Computed values

formula & method & remark & ideal work of separation [J/m²] \\
\hline
Pnma Co$_2$Si (001)/P6$_3$/m Ca$_5$P$_3$O$_{12}$F (10$\bar{1}$1) & r²SCAN+rVV10 & this method failed a lab check: work of separation & 0.81 \\